ZnCdAl₄Se₈ (space group C2, #5) by r²SCAN => mean distance from Cd to its 4 nearest neighbours 2.636 Å, mean distance from Zn to its 4 nearest neighbours 2.493 Å
HfTi3O8 (space group Immm), Nb substituting for Ti (site 2 of 2), 1 in 9 by PET-OMat-S (machine-learned potential) => substitution energy 1.34 eV
GaAlP₂ (space group R3m, #160) by GGA-PBE (remark: doubtful: it includes the strain energy of another functional's geometry) => formation energy -0.55 eV/atom
(1 1 0)-oriented bcc W surface, 11.3 Å film by GGA-PBE => work function 4.75 eV; vs experimental value: work function = 5.27 eV ((110) face)
BiSb₃Te₆ (space group Pm, #6) by PBE+D3(BJ) => lattice constant a 7.455 Å, lattice constant b 4.298 Å, lattice constant c 10.32 Å, density 6.932 g/cm³, mean distance to the nearest neighbour 3.030 Å, β of the conventional cell 103.9 °
Si4GeC3 (space group P-43m), N substituting for Ge, 1 in 4 by GGA-PBEsol => density of states within about 0.4 eV of the Fermi level 0.052 states/eV per atom
Cd₅S₂Se₂Te (space group I4̄m2, #119), neutral cadmium-site vacancy (next to 4 S), 30-atom cell, from the pure elements by r²SCAN => formation energy 4.29 eV
Hf₅Sb₄ (space group P6₃/mcm, #193), zirconium dopant on a hafnium site (14-fold site), 1 in 20 by GGA-PBE => lattice constant a 8.778 Å, lattice constant c 5.909 Å, mean distance from the doped site to its 14 nearest neighbours 3.250 Å, change in volume per atom 0.093 %